Within scalar-relativistic ωB97M-V, an isolated system of one neutral iodine atom and one neutral mercury atom (lowest electronic state found, relative to the separate atoms) (remark: not checked against measurements) is found to have an interaction energy ΔE_int at 0.9 Å of 572.9 eV, an interaction energy ΔE_int at 1 Å of 363.7 eV, an interaction energy ΔE_int at 1.1 Å of 232.4 eV, an interaction energy ΔE_int at 1.2 Å of 149.9 eV, an interaction energy ΔE_int at 1.3 Å of 97.67 eV and an interaction energy ΔE_int at 1.4 Å of 64.21 eV.

Within scalar-relativistic MP2, an isolated pair of neutral Sn and W atoms (lowest electronic state found, relative to the separate atoms) (remark: not checked against measurements) is found to have an interaction energy ΔE_int at 0.45 Å of 5633.7 eV and an interaction energy ΔE_int at 1 Å of 280.2 eV.